{"compound": "monoclinic K₂AgAuS₂(010) surface", "space_group": "C2/m", "system": "slab thickness = 12.6 Å", "method": "LDA", "E_vac − E_CBM [eV]": 3.0}
{"compound": "Al2CO", "space_group": "I-42d", "system": "(110) surface, 9.4 Å film", "method": "GAM", "E_vac − E_CBM [eV]": 3.7}
{"compound": "monoclinic FrCdI₃(001) surface", "space_group": "C2/m", "system": "slab thickness = 18.2 Å", "method": "mBEEF", "E_vac − E_CBM [eV]": 2.8}
{"compound": "vanadium diselenide", "system": "ultrathin sheet", "method": "HISS", "E_vac − E_CBM [eV]": 5.7}
{"compound": "YSbS3", "space_group": "P21/m", "system": "(010) surface, 6.1 Å film", "method": "HSE06", "E_vac − E_CBM [eV]": 4.1}
{"compound": "monoclinic AlB₂P₂As(100) surface", "space_group": "C2", "system": "slab thickness = 15.4 Å", "method": "HSE12s+SOC", "E_vac − E_CBM [eV]": 4.2}
{"compound": "SiAsS", "system": "neutral As antisite on the S site in a sheet, 36-atom supercell", "method": "HSE12s", "remark": "doubtful", "E_vac − E_CBM [eV]": 4.7}
{"compound": "rhombohedral InBiSe₂(11-20) surface", "space_group": "R3m", "system": "slab thickness = 4.2 Å", "method": "r²SCAN", "E_vac − E_CBM [eV]": 3.2}
{"compound": "wurtzite lithium bromide(10-10) surface", "system": "slab thickness = 14.3 Å", "method": "LDA", "E_vac − E_CBM [eV]": 2.8}
{"compound": "RaSnF6", "space_group": "R-3", "system": "(11-20) surface, 3.8 Å film", "method": "r²SCAN", "E_vac − E_CBM [eV]": 2.9}
{"compound": "trigonal CsGaBiH(11-20) surface", "space_group": "P3m1", "system": "slab thickness = 11.3 Å", "method": "HSE06", "E_vac − E_CBM [eV]": 2.2}
{"compound": "monoclinic ordered InP₀.₅As₀.₅(010) surface", "space_group": "Cm", "system": "slab thickness = 8.5 Å", "method": "LDA", "E_vac − E_CBM [eV]": 4.2}
{"compound": "monoclinic Cu₂HgGeSTe₃(010) surface", "space_group": "Cm", "system": "slab thickness = 4.2 Å", "method": "SCAN+rVV10", "E_vac − E_CBM [eV]": 4.5}
{"compound": "orthorhombic arsenic dioxide", "space_group": "Pnma", "system": "ultrathin sheet, 1-layer", "method": "HSEsol", "E_vac − E_CBM [eV]": 4.5}
{"compound": "monoclinic RhSbO₄(010) surface", "space_group": "P2₁/c", "system": "slab thickness = 4.6 Å", "method": "GGA-PBEsol", "E_vac − E_CBM [eV]": 6.4}
{"compound": "orthorhombic BaCaCdPAs(100) surface", "space_group": "Cmc2₁", "system": "slab thickness = 6.5 Å", "method": "HSE06", "E_vac − E_CBM [eV]": 2.9}
{"compound": "monoclinic InAuZrTe₃(010) surface", "space_group": "P2₁/m", "system": "slab thickness = 8.1 Å", "method": "GGA-PBEsol", "E_vac − E_CBM [eV]": 4.4}
{"compound": "barium magnesium fluoride", "system": "slab model of the (010) surface, ≈7 Å thick, F → H substitution at the outermost F sites", "method": "LDA", "E_vac − E_CBM [eV]": 2.5}
{"compound": "NaAlSe2", "space_group": "C2/c", "system": "(010) surface, 13.2 Å film", "method": "GGA-PBEsol", "E_vac − E_CBM [eV]": 3.2}
{"compound": "InGa₂Te₃", "system": "ultrathin sheet", "method": "HSE06", "E_vac − E_CBM [eV]": 3.2}
{"compound": "pyroxene SrCoGe₂O₆(001) surface", "system": "slab thickness = 7.9 Å", "method": "HSE06", "E_vac − E_CBM [eV]": 2.6}
{"compound": "zirconium(IV) sulfide", "system": "ultrathin sheet", "method": "r²SCAN", "E_vac − E_CBM [eV]": 5.2}
{"compound": "tetragonal SrAg₂Te₂(100) surface", "space_group": "I4/mmm", "system": "slab thickness = 4.2 Å", "method": "GGA-PBEsol", "E_vac − E_CBM [eV]": 3.5}
{"compound": "orthorhombic Ca₂PtO₄(100) surface", "space_group": "Pbam", "system": "slab thickness = 8.6 Å", "method": "SCAN+rVV10", "E_vac − E_CBM [eV]": 3.9}